| crystal | space group | theory | remark | formation energy referenced to the I4/m phases of Ag4TeSe5 and Ag4TeS5 [meV atom⁻¹] |
|---|---|---|---|---|
| Ag4TeSe3S2 | Cm | HSE | doubtful: it includes the strain energy of another functional's geometry | -0.836 |